Formula  Space group  System  Theory  Remark  Result  experimental value
zinc-blende SZn  -  -  r2SCAN meta-GGA  -  longitudinal speed of sound in a polycrystal 5.562 km/s; transverse speed of sound in a polycrystal 2.969 km/s; elastic Debye temperature 367.2 K  longitudinal speed of sound 5.31 km/s (sphalerite), transverse speed of sound 2.56 km/s (sphalerite, mean value for mineral), Debye temperature 340 K (β (cubic), single crystal)
(001)-oriented K2MoO2S2 surface  C2/c, no. 15  slab thickness = 12.3 Å  DFT (PBEsol)  -  electron affinity 3.60 eV  -
TaTi3Mo2Pt2  I4mm  -  PET-OMAD-S (machine-learned potential)  -  bulk modulus 193 GPa  -
In5PAs4  I4/mmm  (001) surface, 14.0 Å film  optPBE-vdW  -  density of states within about 0.2 eV of the Fermi level 0.586 states/eV per atom  -
Ir5RuSi4Ta2  I4/mmm, no. 139  -  HISS  -  energy of mixing from TaRu3Si2 and TaIr3Si2 in the P4/mmm structure -100.7 meV/atom  -
MgHfZn  P4/nmm  (100) surface, 4.8 Å film  r2SCAN meta-GGA  -  work function 3.49 eV  -
Ba2Mg2OSb2  P6_3/mmc, no. 194  neutral O vacancy (V(O)), calculated in a cell of 42 atoms  DD-RSH-CAM  -  computed gap between filled and empty levels 0.786 eV  -
F6PdZn2  P-31m, no. 162  neutral Pd self-interstitial (Pd(i)), 27 atoms per supercell, pure elements as reference  r2SCAN meta-GGA  doubtful: a missing or small moment may come from starting with too little spin, or none  formation energy 1.22 eV  -